Computed values

Crystal; Symmetry; Case; Theory; Remark; DOS near E_F (about ±0.4 eV) [states/eV per atom]
PPt8Y2; Cm, No. 8; point defect V_Pt× (site 5 of 5), 33-atom cell; DFT-PBEsol; -; 0.477
FePTi; P-62m, No. 189; -; optB88-vdW; -; 0.746
AlMoW2; P42/mmc, No. 131; point defect Zn_Al, 1 in 8; DFT-PBEsol; -; 0.387
CaLa3Pt8; R3m, No. 160; -; DFT-PBEsol; -; 0.534
N6NbTi3Zr2; P3m1, No. 156; -; DFT (LDA); -; 0.400
SrCuGe; P-6m2; Fe substituting for Cu, 1 in 8; DFT-HSE06; doubtful; 0.388
HfN6Nb3Ta2; P-6m2, No. 187; point defect O_N (next to 6 Nb), 1 in 24; DFT-PBEsol; -; 0.211
Ag3CuZn12; P4/mmm, No. 123; point defect Cd_Zn (site 2 of 5), 8.33% Cd; BLYP; -; 0.287
GeSiSn2; Cm, No. 8; point defect V_Sn× (next to 3 Ge and 1 Sn), 24-atom cell; r2SCAN+SOC; -; 0.178
AgCu3Ni8Sn4; P4/mmm, No. 123; point defect As_Sn (next to 4 Ag, 2 Cu and 8 Ni), 1 in 8; optB86b-vdW; -; 0.567
Mg7In; Fm-3m; -; DFT-PBEsol; doubtful; 0.415
NiTi2; Fd-3m, No. 227; point defect Ag_Ni, 1 in 8; DFT-PBEsol; -; 1.438
GaTi; P-1, No. 2; point defect H_i×, 32-atom cell; DFT-HSE06; -; 0.511
CaYO4; Cm; P substituting for O (site 2 of 4), 6.25% P; DFT-HSE06; -; 0.237
AuCaGa6; P4/mmm, No. 123; point defect Li_Au, 1 in 4; DFT-r2SCAN; -; 0.265
Ti3B4; Immm; Br substituting for B (3-fold site), 25% Br; DFT-HSE06; -; 0.233